First-principles data

trigonal BaSb₂O₆ (#162)
functional: HSE
computed band gap: 4.9 eV

trigonal GaZnCaSiP (#156)
functional: HSE
computed band gap: 0.5 eV